Computed values

crystal	symmetry	theory	E_form [eV/atom]
Nb1 O10 Sn1 Zr3	R3m	DFT (PBEsol)	-2.93